DFT results

When AlAgMg in #74 is calculated with r²SCAN, the ΔHf is -0.14 eV/atom. When Os2ZrAl in Fm-3m is calculated with PBE, the ΔHf is -0.41 eV/atom. We ran r2SCANh on Cs4Cu2PdS6 in C2/m and found that its ΔHf is -0.88 eV/atom. When BrCl in #63 is calculated with r2SCAN+D4, the ΔHf is -0.12 eV/atom.